Calculated properties

- Ru (space group P63/mmc), random substitution of ruthenium by iridium, c = 25.0/100 per lattice site: PBEsol typical Ir–Ir nearest-neighbor distance 2.66 Å, typical nearest-neighbor distance from Ir to Ru 2.63 Å, typical Ru–Ru nearest-neighbor distance 2.62 Å
- cluster of 6 Ag atoms on W(110) precovered with 0.5 ML of O at threefold sites in a (2×1) pattern, lowest-energy structure found, unreacted with the surface: RPBE (remark: the same calculation in r2SCAN+rVV10 missed its lab check; a larger cell may hold a lower, longer shape; a cluster changed between flat and heaped in this method; the flat form isn't level) per-atom dissociation energy of the supported cluster into isolated adatoms 0.01 eV, ΔE for detaching one adatom to infinite separation on the surface -0.14 eV, formation energy per metal atom (reference: bulk metal) 0.39 eV, average binding energy per atom of the supported cluster, free-atom reference (positive = bound) 1.63 eV, fragmentation energy, N → 4 + 2 atoms, both fragments adsorbed -0.21 eV, fragmentation energy, N → 3 + 3 atoms, both fragments adsorbed -0.46 eV
- silicon vacancy close to the Si(001)/Al2O3 interface, 8.6 Å into the Si from interface 2, the lower (001) face of Si against Al2O3, at a site bonded to 4 Si: HISS (remark: one site in one model; one charge is only metastable; a nearby site is lower; a lower state of another sort isn't counted; not converged with the cell's size; the same calculation in HSE06 missed its lab check) E(-2/-3) − EV, with EV of Si 1.77 eV
- SiH2I2 on the Ni/Si-terminated (111) surface of NiSi at an initial Cl coverage of 6.9 atoms nm⁻², in-plane cell area 1.16 nm²: rev-vdW-DF2 (remark: it may split as it lands) Bader charge on the adsorbate (net) 0.03 e, work function change upon adsorption, ΔΦ 0.11 eV, upper end of the adsorbate's harmonic vibrational spectrum 2201 cm-1
- the reaction Mo((CH3)3CN)2(N(CH3)2)2* → Mo(CH3C(CH2)(CH3)N)((CH3)3CN)(N(CH3)2)2* + H* on Mo(110) precovered with 5.7 CH3 per nm², 1.75 nm² cell: optB88-vdW//rev-vdW-DF2 (remark: the same calculation in rev-vdW-DF2 missed its lab check on clean surfaces' barriers; getting through the layer probably has a higher barrier) activation barrier relative to the adsorbed reactant 1.03 eV, apparent activation energy relative to the gas-phase reactant -0.10 eV
- gaseous Sn(Me-amd)2, name: bis(N,N'-dimethylacetamidinato)tin: G0W0@ωB97X-D3(BJ)//ωB97X-D3(BJ) (remark: not checked against measurements) binding energy of the occupied level numbered 2 from the HOMO, degenerate sets counted once 7.6 eV, binding energy of the occupied level numbered 3 from the HOMO, degenerate sets counted once 9.8 eV, binding energy of the occupied level numbered 4 from the HOMO, degenerate sets counted once 10.7 eV, binding energy of the occupied level numbered 5 from the HOMO, degenerate sets counted once 11.4 eV, binding energy of the occupied level numbered 6 from the HOMO, degenerate sets counted once 12.8 eV, binding energy of the occupied level numbered 7 from the HOMO, degenerate sets counted once 13.3 eV
- Al7 B1 N8 (space group Cm), substitutional Fe impurity at the Al site (Fe_Al), ordered alloy, 4-fold N-coordinated 4b site, mean host bond length 1.90 Å, pure-element chemical potentials: rev-vdW-DF2 with HSE06 band edges (remark: not checked against measurements) midgap formation energy 3.85 eV, lowest-formation-energy charge state at midgap 0.00 e
- B1 N1 (space group F-43m), substitutional Mg impurity at the B site (Mg_B), spin state with total moment 1 μB for defect charge 0 and 0 μB for defect charge -1: r2SCAN (remark: depends on the cell's size; this method missed its lab check) ε(-/0) − Ev 0.38 eV, Ec − ε(-/0) 4.62 eV